clean (100) surface of TiN, ZrCl4 adsorbed on a full inhibitor layer of aniline (bound by aniline → C6H6N* + ½ H2; 4.5 per nm²), 1.78 nm² cell by r2SCAN+rVV10 → shortest zirconium–carbon distance, from the molecule to an inhibitor 2.89 Å, Δz of the precursor's Zr from the undisturbed layer's top heavy atom, positive above it 2.5 Å, sum of the Bader net atomic charges over the adsorbed molecule -0.07 e